DFT results

Q: What does r2SCAN+rVV10 give for BaMnO2 [No. 63]?
A: The magnetization M is 0.00 μB/atom.

Q: What does r2SCAN give for Na3Tl5S8 [No. 89]?
A: The magnetization M is 0.00 μB/atom.

Task: estimate the r2SCAN+rVV10 result for NaAuS [No. 67].
Answer: magnetization M 0.00 μB/atom

Task: estimate the r2SCAN result for MnSnF4 [Cc].
Answer: magnetization M 0.00 μB/atom